DFT results

| crystal | space group | system | theory | remark | result |
|---|---|---|---|---|---|
| HfNbTa | No. 107 | (1 0 0)-oriented surface, 5.0 Å thick film | HISS | doubtful: it includes the strain energy of another functional's geometry | specific surface energy 2.2 J m⁻² |
| Hf3Mn2Zr | No. 123 | neutral Mn(Hf) (14-fold site), 24-site supercell | r2SCAN | - | mean density of states in a window of roughly ±0.4 eV centred on E_F 1.192 states/eV per atom; spin polarisation of the electronic states near the Fermi level -33.47 %; largest local magnetic moment (spin contribution) 3.682 μB |